Simulation summary

dissociation of adsorbed MoCl5 into adsorbed MoCl4 and Cl on NH-precovered Mo(110) (5.3 NH per nm²), slab area 1.12 × 10⁻¹⁴ cm² per cell by RPBE//rev-vdW-DF2 (remark: the layer rearranges into a higher form than its reference, and a lower one may exist; an adsorbed state may be short-lived; it may split as it lands; further bonds break past the saddle) -> transition-state energy relative to the adsorbed reactant 0.11 eV
TaN(10-11) surface reaction Ta(NH2)F5* → Ta(NH2)F4* + F* (ε phase, N-terminated slab) by rev-vdW-DF2 (remark: this method missed its lab check; a bond is so stretched that an adsorbate may be little more than its pieces; the path may not begin at the reactant's pose; the saddle is mainly another motion than the bond's breaking) -> transition-state energy relative to the adsorbed reactant 0.18 eV
the reaction CHC* → C2* + H* on Si-terminated TiSi(210) (axes b < c < a) by optB88-vdW//rev-vdW-DF2 (remark: the same calculation in rev-vdW-DF2 missed its lab check) -> transition-state energy relative to the adsorbed reactant 1.19 eV
the reaction COH* → CO* + H* on Al-terminated Al3Ti(110) by RPBE//rev-vdW-DF2 -> transition-state energy relative to the adsorbed reactant 0.83 eV
elementary step CH2* + * → CH* + H* on Ir(111) by optB88-vdW//rev-vdW-DF2 (remark: the same calculation in rev-vdW-DF2 missed its lab check; the saddle is mainly another motion than the bond's breaking) -> transition-state energy relative to the adsorbed reactant 0.11 eV
the reaction CH3CH2CH2CH* → CH3CH2CH2C* + H* on Si-terminated C49-TiSi2(021) (axes a < c < b) by RPBE//rev-vdW-DF2 -> transition-state energy relative to the adsorbed reactant 0.82 eV
elementary step CH3N(CH3)CH2C(CH3)(O)O* + * → CH3N(CH2)CH2C(CH3)(O)O* + H* on Cu(111) by rev-vdW-DF2 (remark: this method missed its lab check) -> transition-state energy relative to the adsorbed reactant 0.92 eV
the reaction Ru(PhEt)* → Ru* + PhEt* on Ru(10-11), PhEt: ethylbenzene by r2SCAN+rVV10//rev-vdW-DF2 (remark: the same calculation in rev-vdW-DF2 missed its lab check; close to its periodic image, so may depend on the cell's size; DFT didn't follow the whole path) -> transition-state energy relative to the adsorbed reactant 1.01 eV